Calculated properties

r2SCAN gives scheelite-type lanthanum arsenate a 1D u_rms(La) at 0 K of 0.033 Å, a 1D u_rms(As) at 0 K of 0.034 Å and a 1D u_rms(O) at 0 K of 0.058 Å.

r2SCAN predicts that Ni3Cu (Pm-3m) has a pressure coefficient of the highest-frequency mode of 3.2 cm-1/GPa, a mode Grüneisen parameter γ(ω_max) of 2.23, a γ_min for phonon modes with ω ≥ 50 cm-1 of 1.83 and a bulk modulus of 206 GPa.

r2SCAN+rVV10 gives orthorhombic Ba2 S3 Zn1 (Pnma) (at 600 kelvin) a cubic-to-harmonic force ratio in percent at classical thermal displacements of 29, a percent 4-phonon contribution to τ⁻¹ of heat-carrying phonons of 8 and a coherence contribution to lattice thermal conductivity in percent of 17.

r2SCAN predicts that CaSn2O5 (P-1) (at 600 K) has a cubic-to-harmonic force ratio in percent at classical thermal displacements of 22, a percent 4-phonon contribution to τ⁻¹ of heat-carrying phonons of 29 and a coherence contribution to lattice thermal conductivity in percent of 37.

r2SCAN+SOC gives free holes in monoclinic Ba1 O6 Pd1 Se2 (C2/c) a (PF/τ)_max (300 K) of 4.9 ×10¹⁰ W/(m K² s), a (PF/τ)_max (600 K) of 10 ×10¹⁰ W/(m K² s) and a (PF/τ)_max (900 K) of 12 ×10¹⁰ W/(m K² s).

PBEsol predicts that NiTa3S6 (P6322) has an electronic mean free path λ at T = 300 K weighted by contribution to the current of 3.2 nm and an abs((j_↑ − j_↓)/(j_↑ + j_↓)) of 0.0 %.

r2SCAN gives Ti6Ni7Al16 (Fm-3m) an average second-order on-site IFC of Ti atoms of 134 N/m, an average second-order on-site IFC of Ni atoms of 152 N/m and an average second-order on-site IFC of Al atoms of 163 N/m.

HSE06+SOC predicts that free holes in orthorhombic Ag1 Au1 Ba1 Se2 (Cmme) has a (PF/τ)_max (300 K) of 3.3 ×10¹⁰ W/(m K² s), a (PF/τ)_max (600 K) of 8.7 ×10¹⁰ W/(m K² s) and a (PF/τ)_max (900 K) of 15 ×10¹⁰ W/(m K² s).

HSE06+SOC gives CB electrons in tetragonal germanium disulfide (I-42d) a (PF/τ)_max (300 K) of 11 ×10¹⁰ W/(m K² s), a (PF/τ)_max (600 K) of 34 ×10¹⁰ W/(m K² s) and a (PF/τ)_max (900 K) of 54 ×10¹⁰ W/(m K² s).

r2SCAN+U and HSE06 gives SrV2(P2O7)2 (P-1) a wavenumber of the most intense infrared band of 1163 cm⁻¹, an integrated intensity of the strongest infrared absorption band of 2956 km/mol, a total integrated IR intensity of 19380 km/mol and a highest polar longitudinal optical phonon frequency of 1288 cm⁻¹.

HSE06+SOC gives CB electrons in rhombohedral ordered Mg0.8Zn0.2Se (R3m) a thermoelectric power at 600 K and a carrier density of 1e+18 cm⁻³ of -379 μV/K, a thermoelectric power at 600 K and a carrier density of 1e+19 cm⁻³ of -192 μV/K and a thermoelectric power at 600 K and a carrier density of 1e+20 cm⁻³ of -56 μV/K.

r2SCAN+rVV10 predicts that Ca2CdAs2 (Cmc21) (at 600 K) has a cubic-to-harmonic force ratio in percent at classical thermal displacements of 26, a percent 4-phonon contribution to τ⁻¹ of heat-carrying phonons of 10 and a coherence contribution to lattice thermal conductivity in percent of 19.

r2SCAN predicts that CaPt3O6 (Cmmm) (at 600 K) has a cubic-to-harmonic force ratio in percent at classical thermal displacements of 18, a percent 4-phonon contribution to τ⁻¹ of heat-carrying phonons of 9 and a coherence contribution to lattice thermal conductivity in percent of 2.

r2SCAN predicts that B20 RhSn has a vibrational Helmholtz energy A_vib at 50 K of 26 meV atom⁻¹, a vibrational Helmholtz energy A_vib at 100 K of 21 meV atom⁻¹, a vibrational Helmholtz energy A_vib at 200 K of 0.0 meV atom⁻¹, a vibrational Helmholtz energy A_vib at 298 K of -33 meV atom⁻¹, a vibrational Helmholtz energy A_vib at 600 K of -178 meV atom⁻¹ and a vibrational Helmholtz energy A_vib at 1000 K of -429 meV atom⁻¹.

r2SCAN+SOC gives orthorhombic Au1 Cs1 Te1 (Pmma) a relaxation-time-normalized electrical conductivity of the undoped crystal parallel to the a axis at 900 K of 0.0032 ×10¹⁸ per Ω m s, a b-axis electrical conductivity per relaxation time σ/τ of the undoped material at 900 K of 0.0011 ×10¹⁸ per Ω m s and an undoped electrical conductivity over relaxation time along the c axis at 900 K of 0.00077 ×10¹⁸ per Ω m s.

r2SCAN+SOC gives CB electrons in monoclinic ordered SnTe0.2Se0.8 (C2/m) (remark: The undoped crystal's own electrons and holes change the coefficient by 10 μV/K or more up to 10¹⁸ per cm³ at 300 K, up to 10¹⁹ at 600 K and up to 10²⁰ at 900 K, and the second set's often at heavier doping and lower temperature too. Those values hang on the gap, and on giving electrons and holes the same relaxation time. r2SCAN usually makes a gap too narrow. HSE06 gives these bands a gap of 0.14 eV) a thermoelectric power at 300 K and a carrier density of 1e+18 cm⁻³ of -257 μV/K, a thermoelectric power at 300 K and a carrier density of 1e+19 cm⁻³ of -272 μV/K, a thermoelectric power at 300 K and a carrier density of 1e+20 cm⁻³ of -104 μV/K and a thermoelectric power at 300 K and a carrier density of 1e+21 cm⁻³ of -28 μV/K.

r2SCAN gives orthorhombic Ag1 Ca1 Mg1 (Pnma) a Ca phonon band center of 142 cm⁻¹, a Mg phonon band center of 186 cm⁻¹ and an Ag phonon band center of 80 cm⁻¹.

r2SCAN+rVV10 gives tetragonal As4 Ge1 Hg2 Si1 (I-4) (at 600 kelvin) a κL along a in a single 100 nm grain of 0.45 W m⁻¹ K⁻¹, a single-grain lattice thermal conductivity κl (b axis, 100 nm grain) of 0.45 W m⁻¹ K⁻¹ and a grain-interior phonon thermal conductivity parallel to c at 100 nm grain size of 0.40 W m⁻¹ K⁻¹.

r2SCAN+SOC gives holes in AlV3O9 (C2/c) (remark: The holes are so heavy that they may hop rather than move in bands, which the calculation assumes) a (PF/τ)_max (300 K) of 9.3 ×10¹⁰ W/(m K² s), a (PF/τ)_max (600 K) of 9.9 ×10¹⁰ W/(m K² s) and a (PF/τ)_max (900 K) of 11 ×10¹⁰ W/(m K² s).

r2SCAN gives rhombohedral B2 Bi1 Ca1 O6 (R-3) (at 600 kelvin) a κph ∥ a of 2.2 W m⁻¹ K⁻¹, a lattice thermal conductivity along the b axis of 2.2 W m⁻¹ K⁻¹ and a lattice thermal conductivity κl in the c direction of 1.5 W m⁻¹ K⁻¹.

r2SCAN gives tetragonal Al2 Co3 Ga1 (P4/mmm) a u_rms of Co along c at 298 K of 0.059 Å, a u_rms,⊥c(Co, 298 K) of 0.060 Å, a u_rms of Ga along c at 298 K of 0.061 Å, a u_rms,⊥c(Ga, 298 K) of 0.062 Å, a u_rms of Al along c at 298 K of 0.061 Å and a u_rms,⊥c(Al, 298 K) of 0.063 Å.

r2SCAN gives Gd3OsO7 (Amm2) a 1D u_rms(Gd) at 298 K of 0.083 Å, a 1D u_rms(Os) at 298 K of 0.058 Å and a 1D u_rms(O) at 298 K of 0.098 Å.

r2SCAN gives rhombohedral C1 N1 Ti2 (R-3m) (remark: without LO-TO splitting) a highest optical phonon frequency at Γ of 715 cm⁻¹.

r2SCAN predicts that rhombohedral Cr3 In1 S8 Zn2 (R-3m) (at 300 kelvin) has a lattice heat conductivity of 11 W m⁻¹ K⁻¹, an isotopically pure κph of 12 W m⁻¹ K⁻¹, a κL at 100 nm grain size of 4.8 W m⁻¹ K⁻¹, a thermal diffusivity due to phonons of 5.8 mm²/s, a constant-volume volumetric heat capacity ρc_v of 1.96 MJ/(m³ K) and a heat-capacity-weighted anharmonic linewidth-to-frequency ratio in percent of 0.99.